Computed values

1. Mo2B on Ga2AsSb(001): DFT (r2SCAN) interface energy 1.73 J/m^2
2. PtGa₂/4H-SiC(0001) stack: DFT (r2SCAN) interface energy 1.68 J/m^2